{"compound": "Fr2KCeF6", "space_group": "Fm-3m", "method": "r²SCAN+U", "saturation magnetisation μ_0M_s [T]": 0.051}
{"compound": "K2 O6 Pd1 Pu1", "space_group": "#139", "method": "r2SCAN meta-GGA", "saturation magnetisation μ_0M_s [T]": 0.077, "P(EF) [%]": -98}